Computed values

amorphous Zn2SiO4, reaction Zn-O + H2O → Zn-OH + H-O of one molecule with one Zn-O bond, at one 1.93 Å bond picked for a low transition state, with the attacked Zn bonded to 4 O, and the leaving O to 1 Si and 2 Zn at angles of 107° and 117° to the bond
functional: r²SCAN on r²SCAN+rVV10 geometries
remark: barely checked against measurements; a learned potential made the glass; other bonds change too; probably about 0.2 eV too low, to judge by coupled cluster on molecules; the search is unsure in glasses with a metal; the attacked bond doesn't fully break
ETS (vs. free gas + empty glass): -0.59 eV

gas-phase reaction NbBr3 → NbBr2 + Br
functional: a collision-limit estimate on ωB97M-V//PBE0-D3(BJ) with Lindemann falloff
remark: not checked against measurements
log10 of the upper limit to the rate constant in s⁻¹ at 300 °C in 100 Pa of N2: -17.8

anatase titanium dioxide in I4_1/amd, no. 141, Fe substituting for Ti, charge -1, spin 5/2, about D2d symmetry, nucleus: Ti with 6 O at 1.90 to 2.00 Å, 3.03 Å from the atom with the most spin, mean of 4 alike
functional: DD-PBE0 on HSE06 geometries
remark: not checked against measurements
⁴⁷Ti quadrupolar coupling constant: -4.16 MHz

dipolar dissociation (DD) channel e⁻ + CoOI2 → O⁻ + [CoI2]⁺ + e⁻ (gas phase)
functional: r²SCAN-D4//ωB97X-D3(BJ)
remark: not checked against measurements; a ground state's spin is unsure; an electronic state is unsure
thermodynamic energy threshold E_thr at 0 K: 9.86 eV

the gas-phase reaction MoOF4 + SiH(NH2)3 → MoH(OSi(NH2)3)F4, second reactant: a molecular model of a hydride on nitride; surface modeled: silicon nitride
functional: PW6B95-D3(BJ)//ωB97X-D3(BJ) (ωB97X-V for some structures)
remark: not checked against measurements; the new group bends back onto the metal, which a surface may not allow
enthalpy change from reactants to products at 298 K: -44.0 kJ/mol

O2 molecule at an interstitial site in amorphous InGaZnO with an In:Ga:Zn ratio of 10:1:1, mean over sites beside voids
functional: HSE06 (relaxed in HSE06)
remark: a learned potential made the glass; not checked against measurements, and a related check on crystals missed
(-2/0) charge transition level below the CBM: 0.40 eV
(-2/-1) charge transition level below the CBM: 0.40 eV

α-arsenic triselenide, Ga substituting for As, on the 4e site with 3 Se neighbours at a mean 2.42 Å
functional: r²SCAN+rVV10 with HSE06 band edges
remark: a lower state may be missing
ZPL position for hole capture by a center of charge -2: 1.65 eV
structural relaxation energy after a defect of charge -2 captures a hole: 0.58 eV
⟨ħω⟩ (h⁺ capture, initial q = -2): 15 meV
classical energy barrier for hole capture by multiphonon emission at charge -2: 0.50 eV
emission FWHM at room temperature for hole capture in charge state -2: 0.41 eV

gaseous GaH(OEt), name: ethoxohydridogallium
functional: ωB97M-V//ωB97X-D3(BJ)
gallium 4p content of the orbital containing the added electron in the relaxed negative ion: 45 %
gallium 4s content of the orbital containing the added electron in the relaxed negative ion: 28 %
hydrogen 1s content of the orbital containing the added electron in the relaxed negative ion: 20 %
RMS radius of the excess-electron orbital in the relaxed anion: 2.0 Å

gas-phase reaction Ti(OMe)3(OEt) → Ti(OMe)2(OEt) + OMe
functional: r²SCAN-D4//PBE0-D3(BJ)
remark: not checked against measurements
BDE at 298 K: 393.1 kJ/mol

orthorhombic Pca21 ZrO2 in which La atoms clustered next to one another take 12.5% of the metal sites and 3.12% of the O atoms are removed to balance the charge, stress-free, Zr28La4O62 cell, single domain, axis 1 the long one and 3 along the polarization as counted from fluorite
functional: r²SCAN+rVV10
remark: not checked against measurements; the polar phase is strongly distorted
d33,f (clamped film, along c): 7.93 pm/V

ruthenium aluminide (RuAl) in Pm-3m, no. 221, in shear on (001) along [100], other stresses relaxed
functional: r2SCAN
lowest phonon frequency on a small supercell's q-grid at shear strain γ = 14% (zone-center acoustic modes omitted, negative for an unstable mode): 1.83 THz

a-Si3N4 with 4.3 NH2/nm² and 4.3 NH/nm², MoCl5 adsorbed on a full inhibitor layer of benzoic acid (bound by PhCOOH + NH2* → C7H5O2* + NH3; 4.3 per nm²), 1.16 nm² cell, gas at 10 Pa
functional: transition-state theory on r²SCAN+rVV10
remark: not checked against measurements; one patch of a glass that a learned potential made; the slab has a lower form; with estimated vibrations
log10(equilibrium coverage) of the molecularly adsorbed species at 400 °C, as a fraction of sites and with reactions neglected: -8.6

the gas-phase dissociative ionization e⁻ + Rh(NH2)2 → Rh(NH2) + NH2⁺ + 2 e⁻
functional: CCSD(T)//ωB97X-D3(BJ)
remark: not checked against measurements
thermodynamic energy threshold E_thr at 0 K: 14.13 eV

amorphous SiO2 surface with an OH density of 4.1 nm⁻², reaction O-H* + Hf(OtBu)4 → O-Hf(OtBu)3* + tBuOH (Hf(OtBu)4 = tetrakis(tert-butoxo)hafnium) at a full inhibitor layer of bis(dimethylamino)dimethylsilane (bound by SiMe2(NMe2)2 + H* → SiC4H12N* + C2H7N; 2.1 per nm²), 1.45 nm² cell, gas at 10 Pa
functional: transition-state theory on ωB97M-V//r²SCAN+rVV10
remark: not checked against measurements; crowded by its periodic images; one patch of a glass that a learned potential made; the slab has a lower form; with estimated vibrations
lg(r_net / s⁻¹) per site, competing pathways excluded, T = 150 °C: -9.6
lg(r_net / s⁻¹) per site, competing pathways excluded, T = 250 °C: -9.0
lg(r_net / s⁻¹) per site, competing pathways excluded, T = 350 °C: -8.5

bare amorphous InGaZnO4, C atom (bonded to 3 C and Ru; one of 2 alike) of intact adsorbed Ru(EtCp)2, coverage 0.86 per nm²
functional: r²SCAN on r²SCAN+rVV10 geometries
remark: one small patch, and a learned potential made the glass; a bond of the surface opens
initial-state Bader charge of C (no core hole): -0.05 e
final-state Bader charge of C, including the core-hole charge: -1.20 e
increase in the adsorbate's Bader electron population with the core hole (an overestimate of the charge transfer): 0.15
range (max − min) of C 1s shifts over like atoms in the initial-state approximation: 0.06 eV

amorphous HfO2 with 6.7 OH per nm², tetrakis(dimethylamido)hafnium adsorbed on a full inhibitor layer of butylamine (bound by BuNH2 + OH* → C4H10N* + H2O; 4.2 per nm²), less one molecule per cell,, 1.19 nm² cell
functional: transition-state theory on r²SCAN+rVV10
remark: not checked against measurements; one patch of a glass that a learned potential made; the adsorbed precursor has a lower state, perhaps behind a barrier; with estimated vibrations
Arrhenius E_des for intact molecular desorption at 250 °C: 0.77 eV
log10 of the prefactor of molecular desorption in s⁻¹ at 250 °C: 19.1
base-10 logarithm of the rate constant for desorption of the intact molecule in s⁻¹ at 150 °C: 9.8
base-10 logarithm of the rate constant for desorption of the intact molecule in s⁻¹ at 250 °C: 11.6
base-10 logarithm of the rate constant for desorption of the intact molecule in s⁻¹ at 350 °C: 12.8